Simulation summary

r2SCAN meta-GGA run on Na interstitial defect in hydrogenated amorphous silicon nitride with excess Si (SiN:H, 13 at.% H), defect charge 0, energetically preferred site of each cell, arithmetic mean over cells (remark: this method missed its lab check; the glass is a bond-switching model; charge or spin leaves the guest in some cells) finished: d_min(Na–X), X = any neighbouring atom = 2.32 Å
r2SCAN meta-GGA run on additional Na atom in carbon-doped oxide (SiCOH) with one methyl per Si atom, defect charge 0, energetically preferred site of each cell, arithmetic mean over cells (remark: this method missed its lab check; the glass is a bond-switching model) finished: d_min(Na–X), X = any neighbouring atom = 2.46 Å